Simulation summary

When Rb3YF6 (Fm-3m, cubic) is calculated with r²SCAN, the Bader volume averaged over Rb sites is 28.8 Å3, the Bader volume averaged over Y sites is 12.1 Å3 and the Bader volume averaged over F sites is 19.7 Å3.
When Ba2ZnGa (P2_1/m, monoclinic) is calculated with r²SCAN, the Bader volume averaged over Ba sites is 34.6 Å3, the Bader volume averaged over Zn sites is 31.9 Å3 and the Bader volume averaged over Ga sites is 36.6 Å3.
We ran r²SCAN on Ca2ScSe3 (Fddd, orthorhombic) and found that its Bader volume averaged over Ca sites is 13.6 Å3, its Bader volume averaged over Sc sites is 12.0 Å3 and its Bader volume averaged over Se sites is 34.5 Å3.
We ran r²SCAN on Sr3ScSn2O9 (P-3m1, trigonal) and found that its Bader volume averaged over Sr sites is 17.0 Å3, its Bader volume averaged over Sc sites is 7.8 Å3, its Bader volume averaged over Sn sites is 9.2 Å3 and its Bader volume averaged over O sites is 14.0 Å3.
We ran r²SCAN on SmRu3B2 (P6/mmm, hexagonal) and found that its Bader volume averaged over Sm sites is 16.3 Å3, its Bader volume averaged over Ru sites is 15.7 Å3 and its Bader volume averaged over B sites is 8.1 Å3.
We ran r²SCAN on Mn6AlGe (P4/mmm, tetragonal) and found that its Bader volume averaged over Mn sites is 13.6 Å3, its Bader volume averaged over Al sites is 11.8 Å3 and its Bader volume averaged over Ge sites is 18.3 Å3.
We ran r²SCAN on ZrRh5In2 (I4/mmm, tetragonal) and found that its Bader volume averaged over Zr sites is 12.2 Å3, its Bader volume averaged over Rh sites is 17.1 Å3 and its Bader volume averaged over In sites is 14.6 Å3.
When C12H12Br3N2Sb (P-1, triclinic) is calculated with r2SCAN+rVV10, the Bader volume averaged over N sites is 14.6 Å3, the Bader volume averaged over H sites is 6.3 Å3, the Bader volume averaged over C sites is 10.5 Å3, the Bader volume averaged over Sb sites is 20.4 Å3 and the Bader volume averaged over Br sites is 39.5 Å3.
We ran r²SCAN on Sc2TiN3 (I4/mmm) and found that its Bader volume averaged over Sc sites is 8.4 Å3, its Bader volume averaged over Ti sites is 8.2 Å3 and its Bader volume averaged over N sites is 13.0 Å3.
We ran r²SCAN on Pd12GeBi3 (P4/mmm, tetragonal) and found that its Bader volume averaged over Pd sites is 16.3 Å3, its Bader volume averaged over Ge sites is 13.8 Å3 and its Bader volume averaged over Bi sites is 18.9 Å3.
When PdPtAl (P63/mmc) is calculated with r²SCAN, the Bader volume averaged over Pd sites is 18.4 Å3, the Bader volume averaged over Pt sites is 19.4 Å3 and the Bader volume averaged over Al sites is 5.7 Å3.
We ran r²SCAN on MgPdIn5 (P4/mmm, tetragonal) and found that its Bader volume averaged over Mg sites is 8.0 Å3, its Bader volume averaged over Pd sites is 21.7 Å3 and its Bader volume averaged over In sites is 26.5 Å3.
We ran r2SCAN+rVV10 on In2Sn2S5 (C2/m, monoclinic) and found that its Bader volume averaged over In sites is 20.1 Å3, its Bader volume averaged over Sn sites is 24.6 Å3 and its Bader volume averaged over S sites is 31.8 Å3.
We ran r²SCAN on NaPt3O4 (Pm-3n, cubic) and found that its Bader volume averaged over Na sites is 7.2 Å3, its Bader volume averaged over Pt sites is 15.3 Å3 and its Bader volume averaged over O sites is 9.9 Å3.
We ran r2SCAN+rVV10 on CrTeSe (C2/m, monoclinic) and found that its Bader volume averaged over Cr sites is 11.0 Å3, its Bader volume averaged over Te sites is 32.5 Å3 and its Bader volume averaged over Se sites is 28.4 Å3.
We ran r2SCAN+rVV10 on Ca2Sn3Bi3 (P-62m, hexagonal) and found that its Bader volume averaged over Ca sites is 15.3 Å3, its Bader volume averaged over Sn sites is 29.3 Å3 and its Bader volume averaged over Bi sites is 40.3 Å3.